At the r2SCAN+rVV10 level, Cs₆Cu₃Cl₁₀ in C2 shows a crystallographic density Dx of 4.06 g/cm3, an energy relative to competing phases of 30 meV/atom, an E_coh per atom of 3.33 eV/atom and a density of states at the Fermi level of 0.22 per eV per atom.

According to r²SCAN, ScC₆ in R-3m has a crystallographic density Dx of 3.02 g/cm3, an energy relative to competing phases of 189 meV/atom, an E_coh per atom of 7.10 eV/atom and a density of states at the Fermi level of 0.22 per eV per atom.

According to r²SCAN, Na₄Au₂O in I4/mmm has a crystallographic density Dx of 5.57 g/cm3, an energy relative to competing phases of 84 meV/atom and an E_coh per atom of 2.69 eV/atom.

According to r2SCAN+rVV10, CsTaS3 in P212121 has a crystallographic density Dx of 4.91 g/cm3, an energy relative to competing phases of -47 meV/atom and an E_coh per atom of 5.04 eV/atom.

At the r²SCAN level, Cs₅BiO₅ in P1 shows a crystallographic density Dx of 5.56 g/cm3, an energy relative to competing phases of 11 meV/atom and an E_coh per atom of 3.16 eV/atom.

At the r2SCAN+U level, MnW₂O₆ in P4₂/mnm shows a crystallographic density Dx of 8.49 g/cm3 and an energy relative to competing phases of 95 meV/atom.

According to r2SCAN+U, Ni₃PdO₄ in R-3m has a crystallographic density Dx of 7.39 g/cm3 and an energy relative to competing phases of 135 meV/atom.

According to r²SCAN, Pt3B2 in P63/mmc (no spin) has a crystallographic density Dx of 16.40 g/cm3, an E_coh per atom of 6.08 eV/atom and a density of states at the Fermi level of 0.14 per eV per atom.

According to r²SCAN, Na₂CS₃ in C2/c has a crystallographic density Dx of 1.66 g/cm3, an energy relative to competing phases of 169 meV/atom and an E_coh per atom of 3.63 eV/atom.

At the r²SCAN level, TiBeBN in P-3m1 shows a crystallographic density Dx of 4.26 g/cm3, an energy relative to competing phases of 87 meV/atom, an E_coh per atom of 6.07 eV/atom and a density of states at the Fermi level of 0.20 per eV per atom.

According to r2SCAN+U, CaMnF6 in R-3 has a crystallographic density Dx of 3.14 g/cm3. When it is measured, the density is 3.07 g/cm³ (LiSbF6 type, powder, X-ray density).

According to GGA-PBE, DyCuAs₂ in P4/nmm has a crystallographic density Dx of 8.28 g/cm3, an energy relative to competing phases of -44 meV/atom and a density of states at the Fermi level of 0.25 per eV per atom.

According to r²SCAN, Fe2PtSn in I4/mmm has a crystallographic density Dx of 11.50 g/cm3, an energy relative to competing phases of 283 meV/atom, an E_coh per atom of 4.59 eV/atom and a density of states at the Fermi level of 0.54 per eV per atom.

At the GGA-PBE level, CuCrCl₃ in R-3c shows a crystallographic density Dx of 3.59 g/cm3, an energy relative to competing phases of 235 meV/atom, an E_coh per atom of 3.10 eV/atom and a density of states at the Fermi level of 0.29 per eV per atom.

According to r2SCAN+U, GaAsO₄ in C2/m has a crystallographic density Dx of 5.19 g/cm3. In the lab, GaAsO4 (hexagonal, P3121) shows a density of 4.2 g/cm³ (calculated from X-ray cell).

At the r2SCAN+rVV10 level, MgCdS₂ in Cmmm shows a crystallographic density Dx of 3.36 g/cm3 and an E_coh per atom of 3.50 eV/atom.